r²SCAN+rVV10//rev-vdW-DF2 run on the reaction hfac* + H2O* → Hhfac* + OH* on Ru(0001), Hhfac: hexafluoroacetylacetone (enol), hfac: hexafluoroacetylacetonate (remark: not checked against measurements) finished: reaction energy (each species adsorbed separately) = -0.07 eV